Calculated properties

HfF₄(1̄11) slab, reaction Hf* + 4 F* + 4 H2(g) → Hf vacancy + HfH4(g) + 4 HF(g) at a top Hf atom (originally bonded to 6 F), 1.78 nm² supercell; r2SCAN+rVV10 (remark: this method missed its lab check on which materials etch); ΔE_overall per atom removed 12.59 eV